DFT results

With r2SCAN meta-GGA, we obtain for a neutral ruthenium antisite on the scandium site (RuSc) in NbRhRuSc (#216) (32-atom cell, from the pure elements) a defect formation energy of 1.8 eV.

Calculations on Ba5Al5P (P-6m2) with GGA-PBEsol yield a DOS within ~0.4 eV of E$_{F}$ of 0.429 states/eV per atom.

With DFT-LDA, we obtain for the (110) surface of TaPt (P4/nmm) (11.8 Å film) a DOS within ~0.2 eV of E$_{F}$ of 0.645 states/eV per atom.

With GGA-PBEsol, we obtain for a neutral titanium antisite on the antimony site (TiSb) in GaSb$_{2}$Ti$_{3}$Zr$_{3}$ (#189) (27-atom cell, from the pure elements) a defect formation energy of 3.7 eV.